Relaxed structures from a DFT study of the etch step (*O)2SiCl2 + Cl2(g) → (*O)SiCl3 + *OCl (Cl2 breaking the Si-O back bond; once the site has reacted with 1 HCl) on α-cristobalite SiO2(101) with 4.9 Cl per nm²

They can include metastable forms, forms that only their symmetry keeps from distorting, and reference structures, such as a clean host or a free molecule. Many lattices were held, and may come from another functional. Learned potentials proposed many of the starting structures, and made any amorphous part.

A slab (8 Cl, 8 H, 56 O and 32 Si atoms), relaxed in r2SCAN+rVV10 with the first 40 atoms held:
104
Lattice="12.8567 0 0 -2.0524 12.6918 0 0 0 22.5" pbc="T T F"
H 7.08 2.814 6
H 3.353 5.987 6
H -0.375 9.16 6
H 8.755 12.333 6
H 1.73 0.184 6.474
H 10.859 3.357 6.474
H 7.132 6.53 6.474
H 3.405 9.703 6.474
O 5.86 1.102 7.332
O 2.133 4.275 7.332
O 11.262 7.448 7.332
O 7.535 10.621 7.332
Si 6.589 2.542 7.355
Si 2.862 5.715 7.355
Si -0.866 8.888 7.355
Si 8.264 12.061 7.355
Si 2.254 0.295 7.843
O 9.267 0.518 7.774
Si 11.383 3.467 7.843
O 5.539 3.691 7.774
Si 7.656 6.64 7.843
O 1.812 6.864 7.774
Si 3.929 9.813 7.843
O 10.941 10.037 7.774
O 0 2.816 7.898
O 9.129 5.989 7.898
O 5.402 9.162 7.898
O 1.675 12.335 7.898
Si 5.232 0.017 8.345
O 2.383 1.84 8.29
Si 1.505 3.19 8.345
O 11.512 5.013 8.29
Si 10.634 6.363 8.345
O 7.785 8.186 8.29
Si 6.907 9.536 8.345
O 4.058 11.358 8.29
O 7.806 2.577 8.414
O 4.078 5.75 8.414
O 0.351 8.923 8.414
O 9.481 12.096 8.414
Si 9.104 1.719 8.843
Si 5.376 4.892 8.843
Si 1.649 8.064 8.843
Si 10.779 11.238 8.843
O 10.408 2.675 8.867
O 6.681 5.847 8.867
O 2.953 9.021 8.867
O -0.774 12.194 8.867
O 5.266 0.647 9.834
O 1.54 3.82 9.834
O 10.669 6.993 9.834
O 6.941 10.166 9.834
O 8.906 1.113 10.324
O 5.177 4.285 10.323
O 1.451 7.458 10.324
O 10.582 10.632 10.324
Si 4.775 0.392 11.35
Si 1.049 3.565 11.35
Si 10.178 6.737 11.35
Si 6.449 9.911 11.35
O 0.319 2.126 11.392
O 9.448 5.299 11.392
O 5.718 8.473 11.393
O 1.992 11.646 11.396
O 11.051 0.614 11.787
Si 9.577 1.274 11.786
O 3.733 1.547 11.779
O 7.324 3.785 11.784
Si 5.85 4.447 11.784
O 0.006 4.718 11.78
O 3.596 6.957 11.787
Si 2.123 7.62 11.786
O 9.135 7.891 11.781
O -0.13 10.132 11.791
Si -1.604 10.794 11.787
O 5.407 11.065 11.781
O 9.728 2.831 12.189
O 6.002 6.004 12.185
O 2.275 9.176 12.187
O -1.454 12.351 12.189
Si 12.535 0.974 12.317
Si 8.806 4.146 12.316
Si 5.08 7.318 12.316
Si 1.354 10.491 12.319
O 6.029 0.464 12.364
O 2.301 3.635 12.367
O 11.431 6.808 12.365
O 7.703 9.98 12.366
O 8.63 0.514 12.843
Si 3.581 2.767 12.831
O 4.903 3.689 12.843
Si -0.147 5.939 12.831
O 1.175 6.861 12.844
Si 8.982 9.112 12.831
O 10.304 10.035 12.843
Si 5.255 12.286 12.831
Cl 12.456 1.575 14.244
Cl 8.726 4.748 14.242
Cl 5.004 7.915 14.245
Cl 1.28 11.086 14.248
Cl 3.304 2.081 14.703
Cl -0.427 5.256 14.704
Cl 8.704 8.43 14.705
Cl 4.972 11.605 14.705

A slab (9 Cl, 9 H, 56 O and 32 Si atoms), relaxed in r2SCAN+rVV10 with the first 40 atoms held:
106
Lattice="12.8567 0 0 -2.0524 12.6918 0 0 0 22.5" pbc="T T F"
H 7.08 2.814 6
H 3.353 5.987 6
H -0.375 9.16 6
H 8.755 12.333 6
H 1.73 0.184 6.474
H 10.859 3.357 6.474
H 7.132 6.53 6.474
H 3.405 9.703 6.474
O 5.86 1.102 7.332
O 2.133 4.275 7.332
O 11.262 7.448 7.332
O 7.535 10.621 7.332
Si 6.589 2.542 7.355
Si 2.862 5.715 7.355
Si -0.866 8.888 7.355
Si 8.264 12.061 7.355
Si 2.254 0.295 7.843
O 9.267 0.518 7.774
Si 11.383 3.467 7.843
O 5.539 3.691 7.774
Si 7.656 6.64 7.843
O 1.812 6.864 7.774
Si 3.929 9.813 7.843
O 10.941 10.037 7.774
O 0 2.816 7.898
O 9.129 5.989 7.898
O 5.402 9.162 7.898
O 1.675 12.335 7.898
Si 5.232 0.017 8.345
O 2.383 1.84 8.29
Si 1.505 3.19 8.345
O 11.512 5.013 8.29
Si 10.634 6.363 8.345
O 7.785 8.186 8.29
Si 6.907 9.536 8.345
O 4.058 11.358 8.29
O 7.806 2.577 8.414
O 4.078 5.75 8.414
O 0.351 8.923 8.414
O 9.481 12.096 8.414
Si 9.101 1.718 8.847
Si 5.377 4.894 8.844
Si 1.648 8.066 8.842
Si 10.779 11.238 8.843
O 10.408 2.668 8.871
O 6.681 5.846 8.865
O 2.953 9.021 8.864
O -0.773 12.194 8.864
O 1.516 3.829 9.829
O 10.657 7.022 9.824
O 7.019 10.122 9.832
O 5.29 0.61 9.856
O 8.863 1.109 10.333
O 5.176 4.3 10.328
O 1.441 7.478 10.326
O 10.581 10.652 10.329
H 5.509 11.958 10.818
Si 0.966 3.646 11.334
Si 10.097 6.839 11.327
Si 6.386 10.009 11.314
Si 4.748 0.509 11.379
O 0.191 2.234 11.416
O 9.302 5.431 11.354
O 5.317 11.222 11.415
O 5.602 8.614 11.509
O 1.962 11.781 11.562
O 3.687 1.704 11.651
O -0.049 4.847 11.7
O 9.091 8.045 11.71
O 10.967 0.676 11.843
Si 9.51 1.367 11.806
Si 5.79 4.528 11.807
Si 2.067 7.693 11.801
Si -1.646 10.879 11.802
O 7.254 3.847 11.888
O 3.532 7.016 11.857
O -0.167 10.236 11.851
O 9.686 2.95 12.089
O 5.956 6.099 12.143
O 2.231 9.257 12.162
O -1.511 12.45 12.155
Si 12.458 1.053 12.338
Si 8.76 4.254 12.309
O 5.963 0.727 12.413
O 2.196 3.717 12.376
O 11.32 6.866 12.383
Si 5.016 7.391 12.373
O 7.602 10.107 12.376
Si 1.32 10.566 12.396
Si 3.498 2.854 12.78
Si -0.226 6.021 12.803
O 1.07 6.98 12.845
Si 8.898 9.235 12.798
O 10.22 10.161 12.85
O 8.557 0.687 12.903
O 4.788 3.82 12.852
Si 7.087 0.523 13.549
Cl 8.826 4.862 14.231
Cl 12.408 1.606 14.279
Cl 4.961 7.848 14.339
Cl 1.224 11.017 14.362
Cl 4.885 11.435 14.486
Cl 3.216 2.038 14.6
Cl 8.62 8.482 14.646
Cl -0.449 5.256 14.652
Cl 6.856 1.967 14.947

A slab (9 Cl, 9 H, 56 O and 32 Si atoms), relaxed in r2SCAN+rVV10 with the first 40 atoms held:
106
Lattice="12.8567 0 0 -2.0524 12.6918 0 0 0 25" pbc="T T F"
H 7.08 2.814 6
H 3.353 5.987 6
H -0.375 9.16 6
H 8.755 12.333 6
H 1.73 0.184 6.474
H 10.859 3.357 6.474
H 7.132 6.53 6.474
H 3.405 9.703 6.474
O 5.86 1.102 7.332
O 2.133 4.275 7.332
O 11.262 7.448 7.332
O 7.535 10.621 7.332
Si 6.589 2.542 7.355
Si 2.862 5.715 7.355
Si -0.866 8.888 7.355
Si 8.264 12.061 7.355
Si 2.254 0.295 7.843
O 9.267 0.518 7.774
Si 11.383 3.467 7.843
O 5.539 3.691 7.774
Si 7.656 6.64 7.843
O 1.812 6.864 7.774
Si 3.929 9.813 7.843
O 10.941 10.037 7.774
O 0 2.816 7.898
O 9.129 5.989 7.898
O 5.402 9.162 7.898
O 1.675 12.335 7.898
Si 5.232 0.017 8.345
O 2.383 1.84 8.29
Si 1.505 3.19 8.345
O 11.512 5.013 8.29
Si 10.634 6.363 8.345
O 7.785 8.186 8.29
Si 6.907 9.536 8.345
O 4.058 11.358 8.29
O 7.806 2.577 8.414
O 4.078 5.75 8.414
O 0.351 8.923 8.414
O 9.481 12.096 8.414
Si 9.101 1.717 8.847
Si 5.377 4.894 8.843
Si 1.649 8.067 8.842
Si 10.779 11.238 8.842
O 10.408 2.667 8.871
O 6.681 5.847 8.866
O 2.954 9.021 8.865
O -0.773 12.194 8.865
O 1.514 3.829 9.829
O 10.657 7.021 9.825
O 7.019 10.126 9.83
O 5.29 0.609 9.857
O 8.86 1.107 10.333
O 5.175 4.298 10.326
O 1.44 7.478 10.325
O 10.581 10.65 10.327
H 5.501 11.954 10.825
Si 0.961 3.645 11.333
Si 10.094 6.837 11.327
Si 6.384 10.006 11.311
Si 4.745 0.505 11.379
O 0.186 2.232 11.413
O 9.301 5.428 11.352
O 5.312 11.216 11.419
O 5.602 8.608 11.495
O 3.684 1.7 11.647
O 1.958 11.779 11.56
O -0.053 4.846 11.701
O 9.088 8.041 11.711
O 10.963 0.672 11.842
Si 9.507 1.364 11.806
Si 5.787 4.525 11.807
Si 2.066 7.692 11.8
Si -1.648 10.877 11.8
O 7.251 3.845 11.89
O 3.531 7.015 11.854
O -0.169 10.233 11.853
O 9.682 2.946 12.093
O 5.953 6.096 12.144
O 2.229 9.257 12.162
O -1.512 12.449 12.15
Si 12.455 1.05 12.335
Si 8.757 4.252 12.309
O 5.958 0.723 12.417
O 2.192 3.715 12.373
O 11.317 6.864 12.383
Si 5.016 7.391 12.367
O 7.597 10.102 12.377
Si 1.318 10.565 12.397
Si 3.494 2.851 12.776
O 4.783 3.818 12.849
Si -0.228 6.021 12.804
O 1.068 6.979 12.843
Si 8.895 9.233 12.798
O 10.215 10.162 12.847
O 8.553 0.682 12.902
Si 7.085 0.526 13.552
Cl 8.828 4.869 14.228
Cl 12.407 1.604 14.276
Cl 4.967 7.864 14.329
Cl 1.229 11.015 14.364
Cl 4.883 11.447 14.505
Cl 3.217 2.031 14.595
Cl 8.625 8.485 14.649
Cl -0.451 5.259 14.654
Cl 6.86 1.982 14.938

A slab (11 Cl, 9 H, 56 O and 32 Si atoms), relaxed in r2SCAN+rVV10 with the first 40 atoms held:
108
Lattice="12.8567 0 0 -2.0524 12.6918 0 0 0 25" pbc="T T F"
H 7.08 2.814 6
H 3.353 5.987 6
H -0.375 9.16 6
H 8.755 12.333 6
H 1.73 0.184 6.474
H 10.859 3.357 6.474
H 7.132 6.53 6.474
H 3.405 9.703 6.474
O 5.86 1.102 7.332
O 2.133 4.275 7.332
O 11.262 7.448 7.332
O 7.535 10.621 7.332
Si 6.589 2.542 7.355
Si 2.862 5.715 7.355
Si -0.866 8.888 7.355
Si 8.264 12.061 7.355
Si 2.254 0.295 7.843
O 9.267 0.518 7.774
Si 11.383 3.467 7.843
O 5.539 3.691 7.774
Si 7.656 6.64 7.843
O 1.812 6.864 7.774
Si 3.929 9.813 7.843
O 10.941 10.037 7.774
O 0 2.816 7.898
O 9.129 5.989 7.898
O 5.402 9.162 7.898
O 1.675 12.335 7.898
Si 5.232 0.017 8.345
O 2.383 1.84 8.29
Si 1.505 3.19 8.345
O 11.512 5.013 8.29
Si 10.634 6.363 8.345
O 7.785 8.186 8.29
Si 6.907 9.536 8.345
O 4.058 11.358 8.29
O 7.806 2.577 8.414
O 4.078 5.75 8.414
O 0.351 8.923 8.414
O 9.481 12.096 8.414
Si 9.101 1.718 8.847
Si 5.377 4.894 8.844
Si 1.649 8.067 8.842
Si 10.779 11.239 8.842
O 10.407 2.668 8.871
O 6.682 5.846 8.866
O 2.953 9.022 8.864
O -0.773 12.195 8.865
O 1.515 3.829 9.83
O 10.657 7.022 9.824
O 7.019 10.122 9.832
O 5.291 0.614 9.856
O 8.861 1.108 10.333
O 5.175 4.301 10.328
O 1.441 7.474 10.323
O 10.576 10.653 10.327
H 5.506 11.953 10.822
Si 0.964 3.643 11.334
O 9.303 5.425 11.35
Si 10.094 6.834 11.326
Si 6.386 10.004 11.314
Si 4.746 0.501 11.378
O 0.193 2.228 11.412
O 5.317 11.216 11.418
O 5.602 8.608 11.503
O 1.956 11.774 11.542
O 3.686 1.694 11.659
O -0.049 4.842 11.706
O 9.087 8.038 11.713
O 10.965 0.672 11.84
Si 9.509 1.364 11.806
Si 5.788 4.526 11.809
Si 2.067 7.691 11.798
O -0.169 10.229 11.841
Si -1.647 10.876 11.798
O 7.252 3.846 11.889
O 3.531 7.012 11.857
O 9.684 2.946 12.092
O 5.952 6.096 12.149
O 2.231 9.256 12.154
O -1.512 12.446 12.156
Si 12.457 1.049 12.336
Si 8.759 4.251 12.308
O 5.959 0.708 12.418
O 2.196 3.712 12.375
O 11.317 6.861 12.383
Si 5.014 7.391 12.372
O 7.601 10.099 12.378
Si 1.318 10.563 12.385
Si 3.497 2.85 12.781
Si -0.226 6.021 12.805
O 1.068 6.981 12.843
Si 8.899 9.23 12.8
O 10.22 10.156 12.846
O 8.555 0.684 12.902
O 4.787 3.814 12.852
Si 7.088 0.513 13.55
Cl 8.831 4.867 14.227
Cl 12.403 1.612 14.273
Cl 4.954 7.864 14.335
Cl 1.229 11.023 14.348
Cl 4.906 11.429 14.496
Cl 3.209 2.041 14.605
Cl -0.448 5.266 14.658
Cl 8.632 8.482 14.652
Cl 6.85 1.969 14.937
Cl 2.728 12.562 17.214
Cl 2.841 10.625 17.644
